Simulation summary

Fe2Co3Ni2, film, in (100) orientation,, approximately 8 Å thick, indexed in the ordered unit cell, with Cu on the outermost Fe sites by N12 -> workfunction 4.14 eV
Pd2Al(001) surface [Pnma, #62], film thickness 15.6 Å by GGA-PBEsol -> workfunction 4.55 eV
TiMoSi(10-10) surface [P-62m, #189], film thickness 11.9 Å by HSE -> workfunction 4.29 eV
GaO [P41212], (001) surface, 6.7 Å film by GGA-PBEsol -> workfunction 5.56 eV
Hf5TiRh4(110) surface [P4/mmm, #123], film thickness 9.2 Å by HSE -> workfunction 4.03 eV
Pd2NiTe6(10-10) surface [P-31m, #162], film thickness 6.0 Å by SOGGA -> workfunction 4.80 eV
TaB2 [I41/amd], (100) surface, 9.5 Å film by BEEF-vdW -> workfunction 5.24 eV [expt.: TaB2 (P6/mmm): work function 4.09 eV (298 K)]
MgPdAuZn(110) surface [F-43m, #216], film thickness 13.3 Å by HSEsol -> workfunction 4.39 eV
L12 TaIr3 [Pm-3m], (311) surface, 4.7 Å film by HSE -> workfunction 4.88 eV
Zr4InGeN2 [P-6m2], (11-20) surface, 4.9 Å film by HISS -> workfunction 3.31 eV
MnRhCoZn(110) surface [F-43m, #216], film thickness 8.2 Å by r²SCAN (remark: doubtful) -> workfunction 4.45 eV
Ca2AgIn [Pmma], (100) surface, 10.5 Å film by r²SCAN -> workfunction 3.12 eV
ZrCoCu2 [I4/mmm], (100) surface, 7.2 Å film by GGA-PBEsol -> workfunction 4.23 eV
SrTl, film, in (110) orientation,, thickness ≈ 8 Å, Mg substituted for the outermost Sr by r²SCAN -> workfunction 3.71 eV
Fe4Ge, film, in (110) orientation,, thickness ≈ 9 Å, Co substituted for the outermost Fe by r²SCAN -> workfunction 4.33 eV
AgAl(100) surface [P4/nmm, #129], film thickness 7.1 Å by r2SCAN+D3(BJ)+SOC -> workfunction 4.03 eV